crystal  symmetry  system  functional  remark  result  expt.
LiCr$_{2}$InF$_{8}$  I422  moments aligned ferromagnetically  revPBE  -  largest spin moment on one atom 3.456 μB  -
Zr3CoAl2B  Fd-3m  -  DFT (PBE)  -  largest spin moment on one atom 0.000 μB  -
Ta$_{2}$TiCrO$_{8}$  Imm2  -  DFT (PBE)  -  largest spin moment on one atom 2.914 μB  -
LaSb$_{2}$FeO$_{6}$  R3  -  HSE03  -  largest spin moment on one atom 4.176 μB  -
MgTl$_{2}$FeF$_{7}$  Imma  -  DFT (r2SCAN)  -  largest spin moment on one atom 4.280 μB  -
chromium(III) fluoride (CrF$_{3}$)  R$\bar{3}$c  moments aligned ferromagnetically  hybrid DFT (HSE06)  -  largest spin moment on one atom 2.399 μB  CrF3 (R-3c): ordered moment = 3 μB (for Cr, 4.2 K)
Mn$_{3}$Pt$_{12}$Al  P$\bar{6}$m2  -  DFT (PBE)  -  largest spin moment on one atom 3.750 μB  -
Ba$_{3}$CrF$_{10}$  Cmcm  -  DFT (r2SCAN)  -  largest spin moment on one atom 2.060 μB  -
K$_{2}$MgVF$_{7}$  Imma  -  DFT (r2SCAN)  -  largest spin moment on one atom 1.860 μB  -
CdMnTe$_{2}$  I$\bar{4}$2d  -  DFT (PBEsol)  not the ground state  largest spin moment on one atom 4.231 μB; energy relative to the Pmn21 structure -9.34 meV/atom  -
NiAs-type manganese selenide  -  (0001) in-plane biaxial strain of +3%  DFT (r2SCAN)  -  largest spin moment on one atom 4.319 μB  -
Nb$_{9}$Ni$_{4}$Ga  I4/mcm  -  DFT (PBE)  -  largest spin moment on one atom 0.000 μB  -
NiZrNb$_{2}$O$_{8}$  P2  -  DFT (r2SCAN)  -  largest spin moment on one atom 1.700 μB  -
thortveitite-type manganese pyrophosphate  -  -  DFT (LDA)  -  largest spin moment on one atom 4.365 μB  -
Tl2VO3  Pnma  -  DFT (r2SCAN)  -  largest spin moment on one atom 1.020 μB  -
Ba$_{2}$CrSi$_{2}$O$_{8}$  P4bm  -  DFT (PBE)  doubtful  largest spin moment on one atom 1.467 μB  -